Simulation summary

When I4/m Hf5Te4(110) on P4/mmm NbIr(100) is calculated with r²SCAN+rVV10, the interface separation energy is 2.83 J m-2, the d_min (film–substrate) is 2.57 Å and the Φ(Hf5Te4) − Φ(NbIr) is -0.97 eV. We ran r2SCAN meta-GGA on Si(111) covered by Ni3Sn4 and found that its interfacial energy σ is 0.51 J m-2. We ran r²SCAN+rVV10 on cubic CdSe(110) on top of tetragonal CdSnAs2(110) (remark: not checked against measurements) and found that its ΔE_v (CdSe relative to CdSnAs2) is -0.70 eV and its ΔE_c (CdSe relative to CdSnAs2) is 0.21 eV. We ran r²SCAN+rVV10 on Fm-3m ErAs(100) on F-43m ZrCoBi(100) and found that its d_min (film–substrate) is 2.46 Å and its interface dipole potential is 0.37 eV. When the NaSbO3/Ca0.5Sr0.5TiO3 interface on a (001) Ca0.5Sr0.5TiO3 substrate is calculated with a dielectric-dependent hybrid+SOC, the ΔE_v (NaSbO3 relative to Ca0.5Sr0.5TiO3) is -1.136 eV, the calculated band gap E_g of NaSbO3 is 3.639 eV and the calculated band gap E_g of Ca0.5Sr0.5TiO3 is 3.646 eV. We ran r2SCAN meta-GGA on Si(001) covered by ScSi, with interfacial F and found that its interfacial energy σ is 0.06 J m-2. When fluorine on an interstitial interface site of a PtSi(001) film on Si(001) (0.84×10¹⁴ cm⁻²) is calculated with r2SCAN meta-GGA (remark: another sort of site lies lower; the Fermi level reaches a band edge; an idealized interface; this method failed its lab check), the change in n-type Schottky barrier height (doped − undoped) is -0.03 eV. We ran r²SCAN+rVV10 on a TiSi2(021) (Cmcm)/cubic Y2O3(110) stack and found that its d_min (film–substrate) is 1.73 Å and its interface dipole potential is 2.96 eV. When the Ti3Tl–ZrO2 interface is calculated with r2SCAN meta-GGA (remark: a learned potential made the glass), the vacuum work function of the electrode cleaved from the insulator is 3.510 eV and the unrelaxed work of adhesion is 2.917 J m-2. We ran r²SCAN+rVV10 on a Sr(111) coating on VC(001) and found that its work of interfacial separation per unit area is 1.64 J m-2, its work of adhesion (lesser of the work of separation and twice the metal surface energy) is 0.86 J m-2, its θ_c is 0 degrees and its interfacial spacing d is 2.47 Å. We ran r²SCAN with HSE06 band edges on BAs(001) covered by NbB (remark: this method failed its lab check) and found that its Φ_Bn is 1.55 eV and its Φ_Bp is 0.21 eV. We ran r2SCAN meta-GGA on crystalline Mo3Be on amorphous ZrO2 with 7 O/nm² between them (remark: a learned potential made the glass; this method failed its lab check) and found that its eWF is 4.408 eV.